Calculated properties

compound, symmetry, system, theory, remark, result
gas-phase ion-pair dissociation e⁻ + GeH4 → GeH3⁺ + H⁻ + e⁻, -, -, CCSD(T)//ωB97X-D3(BJ), not checked against measurements, reaction threshold energy from thermochemistry at 0 K 10.86 eV
amorphous indium-zinc oxide (1:2 In:Zn), -, "O atom (bonded to 1 In and 3 Zn; 3.52 Å from the defect) at interstitial H (charge -1; as a hydroxyl; nearest metals Zn at 2.5 Å, Zn at 2.5 Å, Zn at 2.7 Å, In at 2.9 Å and Zn at 3.1 Å)", LAK on r²SCAN geometries, "such values missed their lab check; a learned potential made the glass; it may ionize in a larger cell; metals trap two of the electrons, and in HSE06 such forms are almost never as stable as charge +1; includes a lasting rearrangement of the glass", ¹⁷O C_Q -1.18 MHz
sinoite (disilicon dinitride oxide), -, "nitrogen–silicon divacancy, charge +1, spin 1, about C1 symmetry, nucleus: N with 2 Si at 1.72 Å, with the most spin", HSE06, -, principal component of A(¹⁴N) with the smallest absolute value -7.06 MHz; nitrogen-14 hyperfine interaction tensor eigenvalue with the middle absolute value -7.52 MHz; ¹⁴N HFC tensor principal value of greatest magnitude 51.7 MHz; core contribution to A_iso(¹⁴N) -19.4 MHz
fluorinated In2O3(111) surface of the bixbyite phase at a F coverage of 3.4 nm⁻², -, "ligand transfer F* + SOCl2 → Cl* + SOFCl, which hands Cl to a top In atom (originally bonded to 3 O and 3 F), 1.78 nm^2 surface supercell", RPBE//r²SCAN+rVV10, not checked against measurements; the product has a lower form, ΔE_rxn (separated reactants → separated products) 1.25 eV; desorption energy of the volatile product -0.16 eV
amorphous InGaZnO4 cooled from the melt at 3 K/ps, -, "O atom (neighbours Ga at 1.88 Å (which has 4 O), In at 2.22 Å (6 O), In at 2.28 Å (5 O), In at 2.31 Å (6 O)), quenched, defect-free, sample ID 2, 1 eV broadening applied, energy calibrant: measured ZnO peak", LAK with a full core hole on r²SCAN geometries, such values missed their lab check; a learned potential made the glass, "E_onset (O K-edge, σ = 0.25 Mb) 532.18 eV; intensity-weighted mean energy of the O K-edge absorption (528–548 eV) 538.32 eV; O K-edge XAS peak position (1st of 2 peaks) 533.7 eV; position of the 2nd of 2 oxygen K-edge absorption peaks 539.1 eV"
interstitial O near the interface of amorphous Al2O3 on amorphous InGaZnO4, -, "1.5 Å into the amorphous InGaZnO4 from interface 1, bonded to 1 O at charge +2, bonded to 1 Al + 1 Ga at charge -2", r²SCAN, one site in one model; includes a wider rearrangement of the stack; the defect moves or rebonds away from this site; not converged with the cell's size; its depth differs with its charge; the same calculation in HSE06 missed its lab check, effective correlation energy U_eff at charge state -1 -2.20 eV
electron-impact fragmentation of Al(OAc)2 gas into the positive ion Al(OAc)⁺ and the negative ion OAc⁻, -, -, CCSD(T)//ωB97X-D3(BJ), not checked against measurements, reaction threshold energy from thermochemistry at 0 K 8.62 eV
the aqueous oxidation of the Si-Si bond of SiH2(SiH3)-SiH3 (a cluster model of silicon) by HO2⁻, -, "3 further explicit waters, etchant at 1 mol/L, multistep oxidation", PBE0-D3(BJ)/SMD//B3LYP-D4, this method missed its lab check; the change with temperature is unreliable, "log₁₀(k_TST/s⁻¹) per bond (80 °C, [etchant] = 1 M) 5.2"
the reaction SiHBr2* → SiHBr* + Br* on Si-terminated TaSi2(10-12), -, -, r²SCAN+rVV10//rev-vdW-DF2, not checked against measurements; the surface itself rearranges, energy of reaction with all species adsorbed separately -0.81 eV
orthorhombic Ru2Si, Pnma, "antisite mixing between the sublattices, LRO parameter 0.74, ordered = 1, random = 0, no phonons, orientation-averaged", r²SCAN + Kubo-Greenwood on PBEsol geometries, not checked against measurements, residual electrical resistivity 185 μΩ·cm
gaseous InH(OH)2, -, name: hydridodihydroxoindium, ωB97M-V//ωB97X-D3(BJ), -, cation energy change on optimisation from the neutral molecule's geometry (cation isomerises) -3.60 eV
Al(hfac)(CH3)2 adsorbed on Cu(111), -, hfac: hexafluoroacetylacetonate, optB88-vdW//rev-vdW-DF2, the same calculation in rev-vdW-DF2 missed its lab check, adsorption energy E_ads (negative = bound) -0.82 eV; formation energy w.r.t. Al(s) + CH4(g) + H2O(g) + HF(g) + H2(g) 7.84 eV